Computed values

DFT (LDA) run on tetragonal Mn5MoV4 (P4/mmm) (remark: doubtful: it includes the strain energy of another functional's geometry) finished: formation energy = -0.22 eV atom⁻¹
DFT (r2SCAN) run on monoclinic ZnHgSTe (Cm) finished: formation energy = -0.40 eV atom⁻¹
SevenNet-l3i5 (machine-learned potential) run on orthorhombic Ni2Ru3Fe3Co8 (Fmm2) finished: formation energy = 0.05 eV atom⁻¹
DFT (PBEsol) run on orthorhombic AlZr3O (Cmcm) finished: formation energy = -1.37 eV atom⁻¹
SOGGA run on tetragonal Rh2CaGe2 (P4/nmm) (remark: doubtful: it includes the strain energy of another functional's geometry) finished: formation energy = -0.75 eV atom⁻¹
GAM run on orthorhombic Sn2Ca12SiGeO4 (Pmm2) (remark: doubtful: it includes the strain energy of another functional's geometry) finished: formation energy = -1.16 eV atom⁻¹
DFT (r2SCAN) run on orthorhombic Al8Ni4Co2RuIr (Fmm2) (remark: doubtful: it includes the strain energy of another functional's geometry) finished: formation energy = -0.72 eV atom⁻¹
DFT (PBEsol) run on orthorhombic Al2Ti (Pmmn) finished: formation energy = -0.20 eV atom⁻¹